Computed values

When the gas-phase dissociation GeMe(SiH3)⁺ → GeMe + SiH3⁺ is calculated with ωB97M-V//ωB97X-D3(BJ) (remark: not checked against measurements), the dissociation energy D_0 is 2.70 eV.

We ran ωB97M-V//ωB97X-D3(BJ) on the gas-phase dissociation FeI(CO)4⁺ → Fe(CO)4⁺ + I (remark: not checked against measurements; far from the other functionals; a ground state's spin is unsure) and found that its dissociation energy D_0 is 1.25 eV.

We ran ωB97M-V//ωB97X-D3(BJ) on the gas-phase dissociation MoO2Cl2(OMe2)⁺ (in loosely held pieces) → MoO2Cl2⁺ + Me2O (remark: not checked against measurements) and found that its dissociation energy D_0 is 2.36 eV.

When CBrI₂⁻(g) → CI₂⁻(g) + Br(g) is calculated with ωB97M-V//ωB97X-D3(BJ) (remark: not checked against measurements), the dissociation energy D_0 is 2.59 eV.

When the gas-phase dissociation NH2F⁻ (in loosely held pieces) → NHF⁻ (as loosely held pieces) + H is calculated with ωB97M-V//ωB97X-D3(BJ) (remark: not checked against measurements), the dissociation energy D_0 is 3.82 eV.

When loss of neutral OH from Mn(OH)₂⁻ to form Mn(OH)⁻ in the gas phase is calculated with ωB97M-V//ωB97X-D3(BJ) (remark: not checked against measurements), the dissociation energy D_0 is 4.15 eV.

When the gas-phase dissociation InMe(OH)2⁺ → InMe(OH) + OH⁺ is calculated with ωB97M-V//ωB97X-D3(BJ) (remark: not checked against measurements), the dissociation energy D_0 is 7.18 eV.

We ran ωB97M-V//ωB97X-D3(BJ) on the gas-phase dissociation AlMe(OSiMe3)⁺ (rearranged) → Al(OSiMe3)⁺ + CH3 (remark: not checked against measurements) and found that its dissociation energy D_0 is 3.86 eV.

When the reaction MoO₂ClI⁺(g) → MoOClI⁺(g) + O(g) is calculated with ωB97M-V//ωB97X-D3(BJ) (remark: not checked against measurements; includes a large, rough spin-orbit shift), the dissociation energy D_0 is 4.76 eV.

We ran ωB97M-V//ωB97X-D3(BJ) on the AsBr₂ + H⁺ dissociation channel of isolated AsHBr₂⁺ (remark: not checked against measurements) and found that its dissociation energy D_0 is 6.52 eV.

We ran ωB97M-V//ωB97X-D3(BJ) on the gas-phase dissociation Pt(CO)2(CNMe)⁺ → Pt(CO)(CNMe)⁺ + CO (CNMe: methyl isocyanide) (remark: not checked against measurements; far from the other functionals) and found that its dissociation energy D_0 is 1.11 eV.

When the gas-phase dissociation LuMe⁺ → Lu⁺ + CH3 is calculated with ωB97M-V//ωB97X-D3(BJ) (remark: not checked against measurements), the dissociation energy D_0 is 1.86 eV.

We ran ωB97M-V//ωB97X-D3(BJ) on the gas-phase dissociation c-C3F6⁺ (rearranged) → C3F5⁺ (SMILES F[C]1C(F)(F)C1(F)F) (rearranged) + F (parent molecule: hexafluorocyclopropane) (remark: not checked against measurements) and found that its dissociation energy D_0 is 1.48 eV.

When the gas-phase dissociation HfCp(OH)2⁺ → Hf(OH)2 + Cp⁺ is calculated with ωB97M-V//ωB97X-D3(BJ) (remark: not checked against measurements), the dissociation energy D_0 is 6.65 eV.

We ran ωB97M-V//ωB97X-D3(BJ) on the gas-phase dissociation RuI2(CO)⁺ → RuI2 + CO⁺ (remark: not checked against measurements; a ground state's spin is unsure) and found that its dissociation energy D_0 is 6.89 eV.

When the gas-phase dissociation InClBr⁺ → InBr + Cl⁺ is calculated with ωB97M-V//ωB97X-D3(BJ) (remark: not checked against measurements), the dissociation energy D_0 is 6.98 eV.

We ran ωB97M-V//ωB97X-D3(BJ) on the SO₂(OH)⁻ + OH dissociation channel of gas-phase H₂SO₄⁻ (a loose complex of fragments) (parent molecule: sulfuric acid) (remark: not checked against measurements) and found that its dissociation energy D_0 is 2.38 eV.

When the gas-phase dissociation IrMe(CO)3⁻ → Ir(CO)3 + CH3⁻ is calculated with ωB97M-V//ωB97X-D3(BJ) (remark: not checked against measurements), the dissociation energy D_0 is 3.99 eV.

When the gas-phase dissociation InMe(NEtMe)⁺ → InMe⁺ + NEtMe is calculated with ωB97M-V//ωB97X-D3(BJ) (remark: not checked against measurements), the dissociation energy D_0 is 2.55 eV.

When the gas-phase dissociation SiF2(SH)⁻ → SiF2⁻ + SH is calculated with ωB97M-V//ωB97X-D3(BJ) (remark: not checked against measurements), the dissociation energy D_0 is 3.84 eV.

We ran ωB97M-V//ωB97X-D3(BJ) on the gas-phase dissociation MnMe⁻ → Mn + CH3⁻ (remark: not checked against measurements) and found that its dissociation energy D_0 is 2.12 eV.

We ran ωB97M-V//ωB97X-D3(BJ) on the gas-phase dissociation CH2CHO⁺ (rearranged) → CH2=C=O + H⁺ (parent molecule: vinoxy radical) (remark: not checked against measurements) and found that its dissociation energy D_0 is 5.90 eV.

We ran ωB97M-V//ωB97X-D3(BJ) on the gas-phase dissociation SiMe3(acac)⁺ (in loosely held pieces) → SiMe3⁺ + acac (acac: acetylacetonato) (remark: not checked against measurements) and found that its dissociation energy D_0 is 3.14 eV.

We ran ωB97M-V//ωB97X-D3(BJ) on the gas-phase dissociation Htfac⁺ (rearranged) → CF3C(OH)CHCO⁺ + CH3 (parent molecule: trifluoroacetylacetone (enol)) (remark: not checked against measurements) and found that its dissociation energy D_0 is 1.37 eV.

When the gas-phase dissociation CaMe⁻ → Ca + CH3⁻ is calculated with ωB97M-V//ωB97X-D3(BJ) (remark: not checked against measurements), the dissociation energy D_0 is 2.23 eV.

We ran ωB97M-V//ωB97X-D3(BJ) on the gas-phase dissociation WS3⁻ → WS2⁻ + S (remark: not checked against measurements) and found that its dissociation energy D_0 is 5.82 eV.

When the gas-phase dissociation Ir(MeCp)(C2H4)⁻ → Ir(C2H4)⁻ + MeCp is calculated with ωB97M-V//ωB97X-D3(BJ) (remark: not checked against measurements; a ground state's spin is unsure; spin-contaminated), the dissociation energy D_0 is 4.23 eV.

We ran ωB97M-V//ωB97X-D3(BJ) on TaCl₄Br⁻(g) → TaCl₃Br⁻(g) + Cl(g) (remark: not checked against measurements; a ground state's spin is unsure) and found that its dissociation energy D_0 is 4.26 eV.

We ran ωB97M-V//ωB97X-D3(BJ) on the gas-phase dissociation InH2(SiMe3)⁺ (in loosely held pieces) → InH(SiMe3) + H⁺ (remark: not checked against measurements) and found that its dissociation energy D_0 is 9.76 eV.

When loss of neutral NH₃ from InCl₃(NH₃)⁻ to form InCl₃⁻ in the gas phase is calculated with ωB97M-V//ωB97X-D3(BJ) (remark: not checked against measurements), the dissociation energy D_0 is 0.30 eV.

We ran ωB97M-V//ωB97X-D3(BJ) on the gas-phase dissociation GaMe(OAc)⁻ → GaMe + OAc⁻ (remark: not checked against measurements) and found that its dissociation energy D_0 is 1.39 eV.

When the gas-phase dissociation NiF(dmamp)⁻ → NiF⁻ + dmamp (dmamp: 1-dimethylamino-2-methyl-2-propoxo) is calculated with ωB97M-V//ωB97X-D3(BJ) (remark: not checked against measurements; a ground state's spin is unsure; an electronic state is unsure), the dissociation energy D_0 is 3.94 eV.